DFT results

Within r²SCAN+rVV10, a-Si$_{0.73}$Ca$_{0.27}$O$_{1.323}$N$_{0.271}$ (remark: a learned potential made the glass) is found to have a density of 2.646 g/cm³, a Young's modulus of 79.6 GPa, a mean coordination of the cations of 4.54, a mean bond length of 1.928 Å and a formation energy of -2.73 eV/atom.

Within r²SCAN+rVV10, a-Ge$_{17}$As$_{30}$Te$_{17}$Se$_{36}$ (at.%) (remark: a learned potential made the glass) is found to have a density of 4.649 g/cm³, a Young's modulus of 18.7 GPa, a mean coordination of 2.65, a mean bond length of 2.482 Å and a formation energy of -0.0398 eV/atom.

Within r²SCAN, amorphous Ga22Ge15Se63 (remark: a learned potential made the glass) is found to have a static dielectric constant of 10.3.

amorphous La50Hf34Zr16 oxide was studied in r²SCAN+rVV10 (remark: a learned potential made the glass), where its density equals 7.103 g/cm³, its Young's modulus equals 100 GPa, its mean coordination of the cations equals 6.57, its mean bond length equals 2.308 Å and its formation energy equals -3.74 eV/atom.

Within r²SCAN, a-(SiO$_{2}$)$_{0.68}$(MgO)$_{0.32}$ (remark: a learned potential made the glass) is found to have a static dielectric constant of 5.85.

amorphous Ge35As33Te32 was studied in r²SCAN with HSE06's shift (remark: a learned potential made the glass), where its refractive index at 1550 nm equals 4.483.

Within r²SCAN+rVV10, a-ZnO–SnO$_{2}$ (68 mol% ZnO, 32 mol% SnO$_{2}$) (remark: a learned potential made the glass) is found to have a density of 6.183 g/cm³, a Young's modulus of 117 GPa, a mean coordination of the cations of 4.87, a mean bond length of 2.029 Å and a formation energy of -1.65 eV/atom.

a-(TiO$_{2}$)$_{0.69}$(ZrO$_{2}$)$_{0.31}$ was studied in r²SCAN+rVV10 (remark: a learned potential made the glass), where its density equals 4.410 g/cm³, its Young's modulus equals 130 GPa, its mean coordination of the cations equals 6.04, its mean bond length equals 2.016 Å and its formation energy equals -3.41 eV/atom.

Within r²SCAN, Co$_{73}$Zr$_{13}$Fe$_{7}$C$_{7}$ amorphous alloy (at.%) (remark: a learned potential made the glass) is found to have a density of 8.171 g/cm³, a mean coordination of 12.0, a mean bond length of 2.573 Å and a formation energy of 0.0475 eV/atom.

Within r²SCAN with HSE06's shift, amorphous Y44Al30Hf26 oxide (remark: a learned potential made the glass) is found to have a theoretical Tauc gap of 5.66 eV and a refractive index at 633 nm of 1.937.

amorphous Hf56La27Si17 oxynitride with 34% N was studied in r²SCAN with HSE06's shift (remark: a learned potential made the glass), where its theoretical Tauc gap equals 3.86 eV and its refractive index at 633 nm equals 2.224.

a-(Al$_{2}$O$_{3}$)$_{0.368}$(SiO$_{2}$)$_{0.496}$(Ta$_{2}$O$_{5}$)$_{0.135}$ was studied in HSE06 (remark: a learned potential made the glass), where its theoretical gap with tail states equals 5.03 eV.

a-Ge$_{26}$As$_{17}$Te$_{39}$Se$_{18}$ (at.%) was studied in r²SCAN+rVV10 (remark: a learned potential made the glass), where its density equals 5.052 g/cm³, its Young's modulus equals 21.9 GPa, its mean coordination equals 2.72, its mean bond length equals 2.564 Å and its formation energy equals 0.00295 eV/atom.

Within r²SCAN with HSE06's shift, a-Ge$_{24}$Te$_{76}$ (at.%) (remark: a learned potential made the glass; this method failed a lab check: Tauc gap, between like materials) is found to have a theoretical Tauc gap of 0.671 eV.

a-In$_{20}$Sb$_{38}$Te$_{27}$Se$_{15}$ (at.%) was studied in r²SCAN with HSE06's shift (remark: a learned potential made the glass), where its refractive index at 1550 nm equals 4.977.

Within r²SCAN+rVV10, amorphous Si50Ba25P25 oxide (remark: a learned potential made the glass) is found to have a density of 3.302 g/cm³, a Young's modulus of 46.3 GPa, a mean coordination of the cations of 4.96, a mean bond length of 2.069 Å and a formation energy of -2.93 eV/atom.

Within r²SCAN+rVV10, a-(SiO$_{2}$)$_{0.883}$(B$_{2}$O$_{3}$)$_{0.061}$(Li$_{2}$O)$_{0.056}$ (remark: a learned potential made the glass) is found to have a density of 2.184 g/cm³, a Young's modulus of 61.8 GPa, a mean coordination of the cations of 3.86, a mean bond length of 1.637 Å and a formation energy of -2.88 eV/atom.

glassy AlCaOx (Al:Ca = 53:47) was studied in r²SCAN+rVV10 (remark: a learned potential made the glass), where its density equals 2.938 g/cm³, its Young's modulus equals 95.6 GPa, its mean coordination of the cations equals 4.96, its mean bond length equals 2.110 Å and its formation energy equals -3.27 eV/atom.

a-Sb$_{35}$Te$_{26}$Se$_{39}$ (at.%) was studied in r²SCAN+rVV10 (remark: a learned potential made the glass), where its density equals 5.490 g/cm³, its Young's modulus equals 20.7 GPa, its mean bond length equals 2.734 Å and its formation energy equals -0.106 eV/atom.

Within r²SCAN with HSE06's shift, a-(Ta$_{2}$O$_{5}$)$_{0.869}$(ZnO)$_{0.131}$ (remark: a learned potential made the glass) is found to have a theoretical Tauc gap of 4.61 eV and a refractive index at 633 nm of 2.127.

a-Ga$_{30}$As$_{11}$Se$_{59}$ (at.%) was studied in r²SCAN (remark: a learned potential made the glass), where its static dielectric constant equals 10.8.

amorphous Sb38Ge23Se39 was studied in r²SCAN with HSE06's shift (remark: a learned potential made the glass), where its refractive index at 1550 nm equals 4.324.

amorphous In64Zn24Ga12 oxide was studied in r²SCAN with HSE06's shift (remark: a learned potential made the glass), where its refractive index at 633 nm equals 2.131.

a-(SnO$_{2}$)$_{0.824}$(Al$_{2}$O$_{3}$)$_{0.176}$ was studied in r²SCAN (remark: a learned potential made the glass), where its static dielectric constant equals 12.7.